Simulation summary

formula; space group; case; method; remark; result
(010)-oriented Cr1 Ir2 Rh1 surface; Ama2, no. 40; slab thickness = 9.3 Å; DFT (r2SCAN); -; vacuum work function 5.11 eV
Ir4 La2 Si3 V1; P-4m2, no. 115; silicon-site germanium (5-fold site), 1 of 9 replaced; vdW-DF2; doubtful: it includes the strain energy of another functional's geometry; substitution energy E_sub 0.76 eV
Ni2 Ru4 Ti1 V1; Cmmm, no. 65; -; hybrid DFT (HSE06); -; calculated energy band gap 0.00 eV
(110)-oriented Al3 Rh1 Ru3 Ti1 surface; P4mm, no. 99; slab thickness = 8.5 Å; DFT-PBEsol; -; surface energy σ 2.52 J/m^2
Cr3 Pd2; I4/mmm, no. 139; -; DFT-PBEsol; -; "N(E) within ~0.2 eV of EF 0.921 states/eV per atom; modulus of rigidity (Hill average) 83.43 GPa; Young's modulus E in the Hill approximation 223.8 GPa; elastic constant C11 405.2 GPa; elastic constant C12 116.5 GPa; elastic constant C13 197.9 GPa"
B1 In1 Ni1 Rh2; P2/m, no. 10; boron-site selenium, 1 of 6 replaced; optB88-vdW; -; N(E) within ~0.4 eV of EF 0.498 states/eV per atom
Au1 Mg8 Rh2; P-1, no. 2; neutral missing magnesium atom (next to 1 Au, 6 Mg and 3 Rh), 33-atom supercell; HSE12; -; N(E) within ~0.4 eV of EF 0.307 states/eV per atom
Cu1 Li14 Mn1 O9; P3, no. 143; -; PBEsol+DMFT; -; "long-time d-shell moment in the paramagnet (maximum over sites) 4.692 Bohr magnetons; maximum instantaneous local moment of a d shell 4.722 Bohr magnetons"
(100)-oriented paramontroseite VO2 surface; -; slab thickness = 9.3 Å; hybrid DFT (HSE06); doubtful; electron affinity χ 6.70 eV
ordered BeHgS0.5Te1.5; Pmm2, no. 25; -; HSE12; -; "calculated largest energy gap near the Fermi level 1.234 eV; calculated gap between the highest occupied and lowest unoccupied levels 1.234 eV"
(100)-oriented ordered Cd0.2Hg0.8S0.2Te0.8 surface; Imm2, no. 44; slab thickness = 4.5 Å; hybrid DFT (HSE06); -; calculated energy band gap 2.13 eV
(010)-oriented As5 Bi1 Y6 surface; C2/m, no. 12; slab thickness = 18.6 Å; hybrid DFT (HSE06); -; vacuum work function 3.76 eV
H1 K1 Sn1; Ama2, no. 40; -; hybrid DFT (HSE06); -; "length of lattice vector a 4.656 Å; b 13.16 Å; lattice parameter c 5.513 Å; crystal density 3.122 g/cm^3; average nearest-neighbour interatomic distance 2.086 Å; minimum nearest-neighbour distance 1.802 Å"
Au1 Mg2 Pt5; Pbam, no. 55; -; DFT (LDA); -; N(E) within ~0.4 eV of EF 0.757 states/eV per atom
K3Cu2F7; I4/mmm; neutral K vacancy (12-fold site), 24-atom cell; DFT (r2SCAN); -; "average outward breathing displacement of the defect's nearest neighbours 0.035 Å; maximum host-atom displacement 0.109 Å"
In2 Sc1 Zn1; Cmcm, no. 63; -; DFT (r2SCAN); -; N(E) within ~0.4 eV of EF 0.398 states/eV per atom
Mg2GaGe; P21/m; neutral Ga interstitial, 32-atom cell, from the pure elements; DFT-PBEsol; -; formation energy 1.08 eV
Co1 Cr6 Nb2 Ni1 Ta2; P2/m, no. 10; -; SevenNet-l3i5 (machine-learned potential); -; mean atomic volume 13.7 A^3/atom
Br3 Cu1 K2; Pnma, no. 62; neutral missing bromine atom (site 1 of 3), 48-atom supercell, referenced to the pure elements; DFT-PBEsol; -; formation energy 3.80 eV
TiVO4; I41md; As substituting for O (next to 1 Ti and 2 V), 1 in 24; hybrid DFT (HSE06); doubtful: it includes the strain energy of another functional's geometry; substitution energy E_sub 4.13 eV
(010)-oriented Bi2 Ca1 O4 surface; Fdd2, no. 43; slab thickness = 8.9 Å; HSE12s; -; calculated energy band gap 3.34 eV
(100)-oriented Ba1 Ge1 Li2 O4 surface; I-42m, no. 121; slab thickness = 5.4 Å; HISS+SOC; -; calculated Eg (direct) 5.004 eV
BaAu4As2; C2/m; (100) surface, 8.0 Å film; PET-OMat-S (machine-learned potential); -; surface energy σ 0.23 J/m^2
(001)-oriented alpha-TeVO4 surface; -; slab thickness = 12.1 Å; hybrid DFT (HSE06); -; magnetic moment 0.17 Bohr magnetons per atom